DFT results

[r²SCAN] a-InGaO (In:Ga = 1:1), Ga atom (bonded to 5 O; 3.95 Å from the defect) at interstitial H (charge +1; as a hydroxyl; nearest metals In at 2.7 Å, In at 2.7 Å, In at 2.7 Å, Ga at 3.0 Å and In at 3.3 Å) (remark: not checked against measurements; a learned potential made the glass; without the cell's charged background, about 0.2 eV higher per unit of positive charge; with the core hole its sign may differ): initial-state ΔBE(Ga 1s) vs. the Ga mean in the defect-free film = -0.35 eV, ΔE_B(Ga 1s, initial state) with respect to the same site in the defect-free cell = -0.20 eV
[r²SCAN] amorphous InGaZnO4, Ga atom (bonded to 4 O; 3.80 Å from the defect) at an O vacancy (charge 0; the missing O was bonded to 3 In and 1 Ga; nearest metals In at 1.5 Å, In at 2.1 Å, Ga at 2.5 Å, In at 2.8 Å and Ga at 3.5 Å) (remark: not checked against measurements; a learned potential made the glass; with the core hole its sign may differ): initial-state ΔBE(Ga 1s) vs. the Ga mean in the defect-free film = -0.10 eV, ΔE_B(Ga 1s, initial state) with respect to the same site in the defect-free cell = -0.03 eV
[r²SCAN] amorphous InGaZnO_x (In/Ga/Zn molar ratio 5/1/3), Ga atom (bonded to 4 O; 2.97 Å from the defect) at interstitial H (charge -1; as H on metal; nearest metals Zn at 1.6 Å, Zn at 1.7 Å, Zn at 2.9 Å, In at 2.9 Å and Ga at 3.0 Å) (remark: not checked against measurements; a learned potential made the glass; usually not the lowest form at this charge; without the cell's charged background, about 0.2 eV higher per unit of positive charge; with the core hole its sign may differ): initial-state ΔBE(Ga 1s) vs. the Ga mean in the defect-free film = -0.44 eV, ΔE_B(Ga 1s, initial state) with respect to the same site in the defect-free cell = -0.29 eV
[r²SCAN] amorphous InGaZnO_x (In/Ga/Zn molar ratio 1/3/2), Ga atom (bonded to 4 O; 2.14 Å from the defect) at an O vacancy (charge 0; the missing O was bonded to 3 Ga; nearest metals Ga at 1.4 Å, Ga at 1.7 Å, Ga at 2.1 Å, Ga at 3.5 Å and Ga at 3.5 Å) (remark: not checked against measurements; a learned potential made the glass; with the core hole its sign may differ): initial-state ΔBE(Ga 1s) vs. the Ga mean in the defect-free film = 0.68 eV, ΔE_B(Ga 1s, initial state) with respect to the same site in the defect-free cell = 0.27 eV
[r²SCAN] amorphous In-Ga-Zn oxide (In:Ga:Zn = 2:3:1), Ga atom (bonded to 5 O; 2.69 Å from the defect) at interstitial H (charge -1; as H on metal; nearest metals Zn at 1.6 Å, Ga at 2.6 Å, Ga at 2.7 Å, Ga at 3.1 Å and Ga at 3.1 Å) (remark: not checked against measurements; a learned potential made the glass; usually not the lowest form at this charge; without the cell's charged background, about 0.2 eV higher per unit of positive charge; with the core hole its sign may differ): initial-state ΔBE(Ga 1s) vs. the Ga mean in the defect-free film = -0.61 eV, ΔE_B(Ga 1s, initial state) with respect to the same site in the defect-free cell = -0.08 eV
[r²SCAN] amorphous InGaZnO_x (In/Ga/Zn molar ratio 1/3/6), Ga atom (bonded to 4 O; 2.78 Å from the defect) at interstitial H (charge +1; as a hydroxyl; nearest metals Zn at 2.5 Å, Zn at 2.7 Å, In at 2.7 Å, Zn at 2.7 Å and Ga at 2.8 Å) (remark: not checked against measurements; a learned potential made the glass; includes a lasting rearrangement of the glass; without the cell's charged background, about 0.2 eV higher per unit of positive charge; with the core hole its sign may differ): initial-state ΔBE(Ga 1s) vs. the Ga mean in the defect-free film = -0.33 eV, ΔE_B(Ga 1s, initial state) with respect to the same site in the defect-free cell = 0.01 eV
[r²SCAN] amorphous In-Ga-Zn oxide (In:Ga:Zn = 1:1:2), Ga atom (neighbours O at 1.81, 1.88 and 1.96 Å; H at 1.57 Å; nearest metal Zn at 2.79 Å; 1.57 Å from the defect) at an O vacancy holding two H (charge 0; as two H on metals; the missing O was bonded to 1 In, 1 Ga and 2 Zn; nearest metals In at 1.9 Å, Zn at 2.4 Å, Zn at 2.4 Å, Ga at 2.7 Å and Zn at 3.4 Å) (remark: not checked against measurements; a learned potential made the glass; includes a lasting rearrangement of the glass; with the core hole its sign may differ): initial-state ΔBE(Ga 1s) vs. the Ga mean in the defect-free film = 0.22 eV, ΔE_B(Ga 1s, initial state) with respect to the same site in the defect-free cell = 0.59 eV
[r²SCAN] amorphous In-Ga-Zn oxide (In:Ga:Zn = 2:2:1), Ga atom (bonded to 4 O; to 5 O without the defect; 2.52 Å from the defect) at interstitial H (charge +1; as a hydroxyl; nearest metals Ga at 2.5 Å, In at 2.7 Å, Ga at 2.8 Å, Zn at 2.8 Å and In at 2.9 Å) (remark: not checked against measurements; a learned potential made the glass; without the cell's charged background, about 0.2 eV higher per unit of positive charge; with the core hole its sign may differ): initial-state ΔBE(Ga 1s) vs. the Ga mean in the defect-free film = 0.56 eV, ΔE_B(Ga 1s, initial state) with respect to the same site in the defect-free cell = 0.35 eV
[r²SCAN] a-GaZnO (Ga:Zn = 2:1), Ga atom (bonded to 4 O; 4.00 Å from the defect) at an O vacancy (charge 0; the missing O was bonded to 3 Ga; nearest metals Ga at 1.4 Å, Ga at 1.6 Å, Ga at 2.3 Å, Ga at 3.4 Å and Zn at 3.4 Å) (remark: not checked against measurements; a learned potential made the glass; with the core hole its sign may differ): initial-state ΔBE(Ga 1s) vs. the Ga mean in the defect-free film = -0.34 eV, ΔE_B(Ga 1s, initial state) with respect to the same site in the defect-free cell = -0.07 eV
[r²SCAN] a-InGaO (In:Ga = 3:1), Ga atom (bonded to 5 O; 3.02 Å from the defect) at interstitial H (charge -1; as H on metal; nearest metals In at 1.8 Å, In at 1.9 Å, Ga at 2.8 Å, Ga at 3.0 Å and Ga at 3.7 Å) (remark: not checked against measurements; a learned potential made the glass; usually not the lowest form at this charge; without the cell's charged background, about 0.2 eV higher per unit of positive charge; with the core hole its sign may differ): initial-state ΔBE(Ga 1s) vs. the Ga mean in the defect-free film = -0.13 eV, ΔE_B(Ga 1s, initial state) with respect to the same site in the defect-free cell = 0.10 eV
[r²SCAN] amorphous Ga2O3, Ga atom (bonded to 5 O; 3.86 Å from the defect) at an O vacancy (charge 0; the missing O was bonded to 3 Ga; nearest metals Ga at 1.5 Å, Ga at 1.7 Å, Ga at 2.0 Å, Ga at 2.8 Å and Ga at 3.1 Å) (remark: not checked against measurements; a learned potential made the glass; with the core hole its sign may differ): initial-state ΔBE(Ga 1s) vs. the Ga mean in the defect-free film = 0.12 eV, ΔE_B(Ga 1s, initial state) with respect to the same site in the defect-free cell = -0.01 eV
[r²SCAN] amorphous In-Ga-Zn oxide (In:Ga:Zn = 2:1:1), Ga atom (bonded to 5 O; 3.91 Å from the defect) at an O vacancy holding one H (charge +1; as H on metal; the missing O was bonded to 4 In; nearest metals In at 2.0 Å, In at 2.3 Å, In at 2.5 Å, In at 2.7 Å and In at 3.6 Å) (remark: not checked against measurements; a learned potential made the glass; without the cell's charged background, about 0.2 eV higher per unit of positive charge; with the core hole its sign may differ): initial-state ΔBE(Ga 1s) vs. the Ga mean in the defect-free film = -0.13 eV, ΔE_B(Ga 1s, initial state) with respect to the same site in the defect-free cell = 0.23 eV